Simulation summary

a single Co adatom on Mo(110) with Au in a quarter of its top layer was studied in transition-state theory on r2SCAN+rVV10 (remark: not checked against measurements; functionals disagree on its spin; the added element's arrangement is assumed), where its rate per path of hopping in the easiest direction (25 °C) equals 0.12 s⁻¹, its rate per path of hopping in the easiest direction (100 °C) equals 60 s⁻¹, its rate per path of hopping in the easiest direction (250 °C) equals 70000 s⁻¹ and its rate per path of hopping in the easiest direction (400 °C) equals 3.5e+06 s⁻¹.
a single Sn adatom on Ti(0001) was studied in transition-state theory on RPBE with PBEsol's prefactor (remark: the same calculation in r2SCAN+rVV10 missed its lab check on barriers; only a scale, as the barrier is under 3 kT), where its rate per path of hopping in the easiest direction (25 °C) equals 5.2e+11 s⁻¹, its rate per path of hopping in the easiest direction (100 °C) equals 6.7e+11 s⁻¹, its rate per path of hopping in the easiest direction (250 °C) equals 8.9e+11 s⁻¹ and its rate per path of hopping in the easiest direction (400 °C) equals 1e+12 s⁻¹.
Within transition-state theory on RPBE with PBEsol's prefactor, a single Cu adatom on one layer of pseudomorphic Ru on Pt(111) (remark: not checked against measurements; the added element's arrangement is assumed; only a scale, as the barrier is under 3 kT) is found to have a rate per path of hopping in the easiest direction (400 °C) of 1.8e+11 s⁻¹.
Within transition-state theory on r2SCAN+rVV10, an isolated Mo adatom on strained Au(111) (in-plane εxx = εyy = −1.5%) (remark: not checked against measurements; the adatom is metastable, as it's lower once it enters or rearranges the surface; only a scale, as the barrier is under 3 kT) is found to have a rate per path of hopping in the easiest direction (25 °C) of 2.1e+11 s⁻¹, a rate per path of hopping in the easiest direction (100 °C) of 3.2e+11 s⁻¹, a rate per path of hopping in the easiest direction (250 °C) of 5.2e+11 s⁻¹ and a rate per path of hopping in the easiest direction (400 °C) of 6.7e+11 s⁻¹.
Within transition-state theory on PBEsol with r2SCAN+rVV10's prefactor, an individual Ga atom on the (0001) surface of Ru (remark: the same calculation in r2SCAN+rVV10 missed its lab check on barriers; only a scale, as the barrier is under 3 kT) is found to have a rate per path of hopping in the easiest direction (400 °C) of 1.6e+11 s⁻¹.
a single Y adatom on Al(100) was studied in transition-state theory on RPBE with r2SCAN+rVV10's prefactor (remark: the same calculation in r2SCAN+rVV10 missed its lab check on barriers), where its rate per path of hopping in the easiest direction (25 °C) equals 120000 s⁻¹, its rate per path of hopping in the easiest direction (100 °C) equals 3.5e+06 s⁻¹, its rate per path of hopping in the easiest direction (250 °C) equals 1.7e+08 s⁻¹ and its rate per path of hopping in the easiest direction (400 °C) equals 1.4e+09 s⁻¹.
a single Pt adatom on monolayer h-BN was studied in transition-state theory on PBEsol with r2SCAN+rVV10's prefactor (remark: the same calculation in r2SCAN+rVV10 missed its lab check on barriers), where its rate per path of hopping in the easiest direction (25 °C) equals 0.084 s⁻¹, its rate per path of hopping in the easiest direction (100 °C) equals 40 s⁻¹, its rate per path of hopping in the easiest direction (250 °C) equals 44000 s⁻¹ and its rate per path of hopping in the easiest direction (400 °C) equals 2.1e+06 s⁻¹.
a lone Ga adatom on an octahedrally coordinated (1T) SnS2 monolayer was studied in transition-state theory on HSE06//r2SCAN+rVV10 with r2SCAN+rVV10's prefactor (remark: the same calculation in r2SCAN+rVV10 missed its lab check on barriers; the program warned about an electronic state; may depend on the cell and k-mesh; only a scale, as the barrier is under 3 kT), where its rate per path of hopping in the easiest direction (250 °C) equals 1.1e+11 s⁻¹ and its rate per path of hopping in the easiest direction (400 °C) equals 2e+11 s⁻¹.